Computed values

- free-standing (-111) slab of monoclinic (P21/c) ZrO2 with 6 cation layers, bare, defects per 44 Å²: 2 Lu on Zr and 1 V_O, dopant position: cation layer 1 (surface): LDA on r2SCAN+rVV10 geometries (remark: the same calculation in r2SCAN+rVV10 missed its lab check) segregation energy per Lu atom from the film center, negative if favored -0.785 eV per Lu